Calculated properties

At the RPBE level, diffusion of the interstitial O along the Σ3 (111)[1-10] symmetric tilt grain boundary in fluorite NiSi2 (remark: not checked against measurements) shows a migration energy barrier in the [1-10] direction of 1.66 eV, a migration energy barrier in the [11-2] direction of 1.66 eV, a migration barrier along the easiest direction, referenced to bulk of 0.82 eV and a migration barrier in the easiest direction minus the bulk's, plus the segregation energy of -0.88 eV. At the PBEsol on r²SCAN geometries level, Ga migration by the vacancy mechanism in Ti3SiC2 [P63/mmc] (on Si's site, paired with a vacancy of Si) (remark: not checked against measurements; activation energies built on it missed their lab check) shows an in-plane migration barrier, (001) plane of 0.90 eV and a highest saddle-point energy for solute jumps, relative to the most stable solute–vacancy pair of 0.90 eV. According to PBEsol on r²SCAN geometries, vacancy-mediated Pd diffusion in molybdenum monocarbide [P-6m2] (substituting for C, as a complex with a vacant C site) (remark: not checked against measurements; an upper bound; activation energies built on it missed their lab check) has an in-plane migration barrier, (001) plane of 2.83 eV, an upper bound on the migration barrier for three-dimensional diffusion of 4.57 eV and a highest saddle-point energy for solute jumps, relative to the most stable solute–vacancy pair of 1.42 eV. At the DFT (PBEsol) level, diffusion of the pair of substitutional Cu and a vacancy on Si sites along the (011) twin boundary in MnP-type NiSi (remark: not checked against measurements; a path might leave an antisite behind) shows a migration energy barrier in the [100] direction of 1.39 eV, a migration barrier along the easiest direction, referenced to bulk of 0.25 eV and a migration barrier in the easiest direction minus the bulk's, plus the segregation energy of -0.09 eV. According to r2SCAN meta-GGA, Ti migration by the vacancy mechanism in Mo3Al [Pm-3n] (on Mo's site, paired with a vacancy of Mo) (remark: not checked against measurements; an upper bound; activation energies built on it missed their lab check) has an activation energy for migration in three dimensions of 3.57 eV and a highest saddle-point energy for solute jumps, relative to the most stable solute–vacancy pair of 2.98 eV. At the DFT (PBEsol) level, As migration by the interstitial mechanism in zinc-blende GaP [F-43m] (path: the lowest for long-range travel, charge +1) (remark: not checked against measurements) shows an activation energy for migration of 0.66 eV. According to PBEsol on r²SCAN geometries, Rh migration by the vacancy mechanism in Ta2C [P-3m1] (on Ta's site, paired with a vacancy of Ta) (remark: not checked against measurements; activation energies built on it missed their lab check) has an in-plane migration barrier, (001) plane of 3.23 eV, an upper bound on the migration barrier for three-dimensional diffusion of 5.53 eV and a highest saddle-point energy for solute jumps, relative to the most stable solute–vacancy pair of 3.15 eV. According to HSE06 hybrid DFT, diffusion of interstitial Mn in rhombohedral lanthanum aluminate [R-3c] (path: the lowest for long-range travel along one line, charge 0) (remark: not checked against measurements) has an activation energy for migration of 2.16 eV. According to RPBE, diffusion of the pair of substitutional Cu and a vacancy on Ta sites along the (10-13) twin boundary in WC-type TaN (remark: not checked against measurements) has a migration energy barrier in the [1-210] direction of 2.19 eV and a migration energy barrier in the [30-3-2] direction of 4.71 eV. At the RPBE level, diffusion of the pair of substitutional Mg and a vacancy on Cu sites in bulk θ-CuAl2 (remark: not checked against measurements; the defect's lowest form includes an antisite, and might come apart; a path might leave an antisite behind) shows a diffusion barrier of 0.94 eV. According to RPBE on r²SCAN geometries, vacancy-mediated Ca diffusion in tungsten [Pm-3n] (substituting for W, as a complex with a vacant W site) (remark: not checked against measurements) has a diffusion barrier along [010] of 3.98 eV, an upper bound on the migration barrier for three-dimensional diffusion of 4.58 eV, a highest saddle-point energy for solute jumps, relative to the most stable solute–vacancy pair of 3.67 eV and a vacancy–solute binding energy, positive for attraction of 1.98 eV. According to r2SCAN meta-GGA, Σ3 (111)[1-10] symmetric tilt grain-boundary diffusion of the substitutional Ag–vacancy pair, vacancy on Al sites, in CsCl-type IrAl (remark: not checked against measurements) has a migration energy barrier in the [1-10] direction of 1.90 eV, a migration energy barrier in the [11-2] direction of 1.90 eV, a migration barrier along the easiest direction, referenced to bulk of -0.90 eV and a migration barrier in the easiest direction minus the bulk's, plus the segregation energy of 0.21 eV. According to optB86b-vdW on r²SCAN geometries, vacancy-mediated K diffusion in rhodium silicide [Pnma] (Si sublattice, paired with V_Si, lattice parameters b < a < c) (remark: not checked against measurements; activation energies built on it missed their lab check) has a diffusion barrier along [010] of 2.22 eV, an upper bound on the migration barrier for three-dimensional diffusion of 2.92 eV and a highest saddle-point energy for solute jumps, relative to the most stable solute–vacancy pair of 2.22 eV. According to RPBE, Ta-vacancy-assisted migration of Ta-site Re in body-centered cubic tantalum (path: the lowest for long-range travel) has an activation energy for migration of 1.89 eV. At the r2SCAN meta-GGA level, diffusion of interstitial Ta in iridium monosilicide [Pnma] (lattice parameters b < a < c) (remark: not checked against measurements) shows a diffusion barrier along [010] of 1.59 eV, an in-plane migration barrier, (100) plane of 2.00 eV, an activation energy for migration in three dimensions of 2.09 eV, a formation energy of the highest transition state for Ta migration, referenced to bulk Ta of 3.67 eV, an energy of the true interstitial relative to the lowest-energy configuration, in which it occupies a host site of 1.16 eV and an Em for the direct interstitial mechanism, solute never residing on a host site of 0.93 eV. At the r2SCAN meta-GGA level, diffusion of interstitial vanadium in α-calcium fluoride (path: the lowest for long-range travel, charge +2) (remark: depends on the cell's size; not checked against measurements) shows an activation energy for migration of 2.55 eV and a ΔVm (> 0 if the migration barrier rises under compression) of 13.0 Å³. According to RPBE, diffusion of the Si vacancy along the coincidence interface of Si-terminated NiSi2(111) with O-terminated α-quartz SiO2(0001) (7:4 lattice match, 19.1° rotation, strains of 2.4% and 2.4% in SiO2) (remark: the same calculation in r2SCAN missed its lab check; an idealized interface) has a migration energy barrier in the [-101] direction of 1.51 eV, a migration energy barrier in the [1-21] direction of 1.51 eV, a migration barrier along the easiest direction, referenced to bulk of 0.31 eV and a migration barrier in the easiest direction minus the bulk's, plus the segregation energy of 0.17 eV. According to RPBE, diffusion of the pair of substitutional Ag and a vacancy on Si sites in bulk C11b MoSi2 (remark: not checked against measurements) has a diffusion barrier of 0.78 eV. According to RPBE on r²SCAN geometries, diffusion of interstitial Ag in titanium disilicide [Cmcm] (b > c > a) (remark: not checked against measurements) has an in-plane migration barrier, (010) plane of 1.47 eV, an upper bound on the migration barrier for three-dimensional diffusion of 2.19 eV and a formation energy of the highest transition state for Ag migration, referenced to bulk Ag of 5.95 eV. At the r2SCAN meta-GGA level, diffusion of interstitial Zr in A-type lanthanum oxide (path: the lowest for long-range travel within one plane, charge +2) (remark: not checked against measurements) shows an activation energy for migration of 2.15 eV. At the RPBE on r²SCAN geometries level, diffusion of interstitial Nb in hafnium carbide [Fm-3m] (remark: not checked against measurements) shows an activation energy for migration in three dimensions of 1.33 eV and a formation energy of the highest transition state for Nb migration, referenced to bulk Nb of 10.75 eV. According to r2SCAN meta-GGA, vacancy-mediated Au diffusion in zirconium diboride [P6/mmm] (substituting for Zr, as a complex with a vacant Zr site) (remark: not checked against measurements; activation energies built on it missed their lab check) has an in-plane migration barrier, (001) plane of 4.77 eV, an upper bound on the migration barrier for three-dimensional diffusion of 8.19 eV and a highest saddle-point energy for solute jumps, relative to the most stable solute–vacancy pair of 4.77 eV. According to DFT (PBEsol), diffusion of the Mo vacancy along the coincidence interface of tetragonal MoSi2(110) with N-terminated TiN(111) (matched at 4:9 surface cells, rotated by 0.1°, TiN strained by 0.9% and 0.6%) (remark: the same calculation in r2SCAN missed its lab check; an idealized interface; not relaxed in its magnetic state) has a migration energy barrier in the [-111] direction of 1.97 eV, an Em in the plane, perpendicular to [-111] of 1.97 eV, a migration barrier along the easiest direction, referenced to bulk of -3.66 eV and a migration barrier in the easiest direction minus the bulk's, plus the segregation energy of -6.14 eV. At the r2SCAN meta-GGA level, diffusion of interstitial Ag in niobium diboride [P6/mmm] (remark: not checked against measurements; the ideal crystal is unstable in this method) shows an in-plane migration barrier, (001) plane of 3.93 eV, an upper bound on the migration barrier for three-dimensional diffusion of 4.00 eV, a formation energy of the highest transition state for Ag migration, referenced to bulk Ag of 13.40 eV, an energy of the true interstitial relative to the lowest-energy configuration, in which it occupies a host site of 3.83 eV and an Em for the direct interstitial mechanism, solute never residing on a host site of 0.10 eV. According to DFT (PBEsol), Σ3 (112)[1-10] symmetric tilt grain-boundary diffusion of the substitutional S–vacancy pair, vacancy on Al sites, in CsCl-type RuAl (remark: not checked against measurements; the defect's lowest form includes an antisite, and might come apart; a lower path may exist) has a migration energy barrier in the [1-10] direction of 2.62 eV and a migration energy barrier in the [11-1] direction of 3.56 eV. According to RPBE, diffusion of the pair of substitutional S and a vacancy on Sc sites in bulk L12 Al3Sc (remark: not checked against measurements; a path might leave an antisite behind; may depend on the cell's width) has a diffusion barrier of 2.70 eV. At the optB86b-vdW on r²SCAN geometries level, Co migration by the vacancy mechanism in Al [Fm-3m] (on Al's site, paired with a vacancy of Al) (remark: not checked against measurements) shows an activation energy for migration in three dimensions of 1.33 eV, a highest saddle-point energy for solute jumps, relative to the most stable solute–vacancy pair of 1.33 eV and a vacancy–solute binding energy, positive for attraction of -0.01 eV. At the PBEsol on r²SCAN geometries level, vacancy-mediated Zn diffusion in niobium carbide [Fm-3m] (substituting for Nb, as a complex with a vacant Nb site) (remark: not checked against measurements; the ideal crystal is unstable in this method; activation energies built on it missed their lab check) shows an activation energy for migration in three dimensions of 4.42 eV and a highest saddle-point energy for solute jumps, relative to the most stable solute–vacancy pair of 0.74 eV. At the DFT (PBEsol) level, diffusion of interstitial Co in disilicon dinitride oxide [Cmc21] (path: the lowest for long-range travel along one line, charge +1) (remark: not checked against measurements) shows an activation energy for migration of 0.26 eV. According to r2SCAN meta-GGA, vacancy-mediated Ge diffusion in zirconium nitride [Fm-3m] (substituting for N, as a complex with a vacant N site) (remark: not checked against measurements; activation energies built on it missed their lab check) has an activation energy for migration in three dimensions of 3.39 eV and a highest saddle-point energy for solute jumps, relative to the most stable solute–vacancy pair of 3.39 eV. According to PBEsol on r²SCAN geometries, diffusion of interstitial Fe in vanadium aluminum carbide [P63/mmc] (remark: not checked against measurements) has an in-plane migration barrier, (001) plane of 0.27 eV, an upper bound on the migration barrier for three-dimensional diffusion of 4.35 eV and a formation energy of the highest transition state for Fe migration, referenced to bulk Fe of 3.18 eV. At the optB86b-vdW on r²SCAN geometries level, vacancy-mediated Zr diffusion in tantalum disilicide [P6222] (substituting for Ta, as a complex with a vacant Ta site) (remark: not checked against measurements; an upper bound; activation energies built on it missed their lab check) shows a diffusion barrier along [001] of 5.47 eV, an upper bound on the migration barrier for three-dimensional diffusion of 5.51 eV and a highest saddle-point energy for solute jumps, relative to the most stable solute–vacancy pair of 4.54 eV.